DFT results

## aqueous cleavage of the Ge-O bond of Ge(OH)3-OGe(OH)3 (a cluster model of GeO2) by oxalic acid, explicit solvation by 3 further H2O, 1 mol dm⁻³ etchant, by an associative mechanism
ωB97M-V/SMD//B3LYP-D4 results
remark: this method missed its lab check; the vibrations don't confirm a saddle
free energy of the sixth transition state (Ge-O bond breaking) relative to the isolated reactants at 25 °C: 31.8 kJ mol⁻¹